Computed values

## Ag2Nb4O7(SeO3)4 (P-1)
DFT-r2SCAN results
avg. Bader charge (Ag): 0.75 e
avg. Bader charge (Nb): 2.90 e
avg. Bader charge (Se): 2.14 e
avg. Bader charge (O): -1.14 e

## orthorhombic SnGa5La12 (Immm)
DFT-r2SCAN results
avg. Bader charge (La): 0.86 e
avg. Bader charge (Ga): -1.64 e
avg. Bader charge (Sn): -2.11 e